## Cd<sub>2</sub>OTe (I-42d)
DFT (r2SCAN) results
atomic volume: 24.0 Å³ per atom

## Ag<sub>4</sub>SiGeS<sub>6</sub> (P1)
DFT (r2SCAN) results
E<sub>form</sub>: -0.38 eV/atom

## PtFe<sub>3</sub>Hf<sub>4</sub> (Pmmm), spin polarization neglected
AM05 results
remark: doubtful: it includes the strain energy of another functional's geometry
ΔE relative to the FM-initialized calculation: -3.39 meV per Fe atom

## Ni<sub>5</sub>PdPtRu (P4/mmm)
DFT-LDA results
electronic density of states near the Fermi level (within about 0.2 eV): 1.486 states/eV per atom

## pyrochlore Bi2Sn2O7 (Fd-3m), -2% biaxial strain in the (110) plane
DFT (PBEsol) results
calculated lowest direct bandgap: 2.855 eV

## Mg5BeSSe5 (R3)
DFT (PBEsol) results
D<sub>calc</sub>: 3.244 g/cm³
mean NN distance: 2.376 angstrom
unit-cell edge length a: 7.085 angstrom
c lattice constant: 19.69 angstrom
average Be-site bond length (4 nearest neighbors): 2.261 angstrom

## Zn<sub>3</sub>Cd<sub>2</sub>MgTe<sub>6</sub> (Pmm2)
SCAN results
calculated bandgap energy: 1.38 eV

## PtSrSb (P6<sub>3</sub>/mmc)
hybrid DFT (HSE06) results
atomic volume: 27.4 Å³ per atom

## Mn<sub>5</sub>MgTe<sub>6</sub> (P3m1)
LDA+U results
largest single-site spin moment (m<sub>max</sub>): 4.578 μ_B

## GaAlZn<sub>4</sub>O<sub>7</sub> (P6<sub>3</sub>/mmc), (0001)-plane biaxial strain: -3%
CHGNet 0.3.0+D3(BJ) (machine-learned potential) results
strain energy per atom: 20.32 meV atom⁻¹
average of the two in-plane principal stresses (tension taken as positive): -10.20 GPa

## Cr<sub>4</sub>CN (I-4m2)
MACE-MPA-0 (machine-learned potential) results
second-order elastic constant C<sub>44</sub>: 70.55 GPa
ν<sub>VRH</sub>: 0.313
longitudinal sound velocity v<sub>l</sub> (polycrystalline): 7.174 km/s
aggregate shear-wave velocity V<sub>S</sub>: 3.743 km/s
θ<sub>D</sub>^el: 584.3 K

## trirutile VTa<sub>2</sub>O<sub>6</sub>
PBEsol+DMFT results
remark: not the ground state
highest long-lived on-site d-electron moment in the paramagnetic (PM) phase: 2.894 μ_B
max. instantaneous d moment: 2.995 μ_B

## SnCo<sub>3</sub>Y<sub>3</sub> (Cmcm)
DFT (r2SCAN) results
E<sub>form</sub>: -0.29 eV/atom

## ZnSnSi<sub>2</sub>O<sub>6</sub> (R3)
rev-vdW-DF2 results
electron effective mass: 0.93 m0

## IrMoTiO<sub>9</sub> (P4mm)
hybrid DFT (HSE06) results
remark: doubtful: the cell isn't fully relaxed
atomic volume: 14.7 Å³ per atom

## Ti<sub>4</sub>MoN<sub>5</sub> (I4/mmm), constrained to the HfTi<sub>4</sub>N<sub>5</sub> lattice
DFT (PBEsol) results
bulk elastic modulus: 262 GPa

## SnTi3C2Se2 (P3m1), at 2 GPa
N12 results
electronic density of states near the Fermi level (within about 0.2 eV): 0.398 states/eV per atom

## Cu<sub>2</sub>BaGeS<sub>4</sub> (I222)
hybrid DFT (HSE06) results
electron effective mass: 0.42 m0

## Zn5HgS6 (P1)
PBEsol+D3(BJ) results
remark: doubtful: it includes the strain energy of another functional's geometry
E<sub>form</sub>: -0.64 eV/atom

## In<sub>2</sub>CuCo<sub>2</sub> (I4/mmm)
DFT (PBEsol) results
electronic density of states near the Fermi level (within about 0.2 eV): 0.874 states/eV per atom
spin polarisation of the electronic states near the Fermi level: -63.48 %
largest single-site spin moment (m<sub>max</sub>): 1.497 μ_B

## Ru<sub>3</sub>V<sub>3</sub>Nb<sub>2</sub> (Cmmm)
DFT (r2SCAN) results
unit-cell edge length a: 6.168 angstrom
lattice constant b: 8.667 angstrom
c lattice constant: 4.346 angstrom
D<sub>calc</sub>: 9.175 g/cm³
mean NN distance: 2.648 angstrom

## Al<sub>4</sub>In<sub>2</sub>P<sub>3</sub>Sb<sub>3</sub> (P-4m2), constrained to the Ga<sub>2</sub>Al<sub>4</sub>P<sub>3</sub>Sb<sub>3</sub> lattice
DFT (r2SCAN) results
mean NN distance: 2.452 angstrom
average In-site bond length (4 nearest neighbors): 2.611 angstrom

## Al<sub>2</sub>Pd<sub>4</sub>Mg<sub>3</sub> (P-3m1)
revTPSS results
calculated bandgap energy: 0.00 eV

## Al<sub>5</sub>PdLa (P4/mmm)
vdW-DF3-opt1 results
second-order elastic constant C<sub>33</sub>: 172.4 GPa
second-order elastic constant C<sub>44</sub>: 46.13 GPa
ν<sub>VRH</sub>: 0.234
longitudinal sound velocity v<sub>l</sub> (polycrystalline): 5.731 km/s
aggregate shear-wave velocity V<sub>S</sub>: 3.377 km/s
θ<sub>D</sub>^el: 414.0 K